Simulation summary

With PET-MAD-S 1.6 (machine-learned potential), we obtain for an atomically thin sheet of Nb3SnS8 (remark: doubtful: the cell and its end members may not have kept one structure) a mixing energy relative to isostructural SnS2 and NbS2 sheets of 60.53 meV/atom.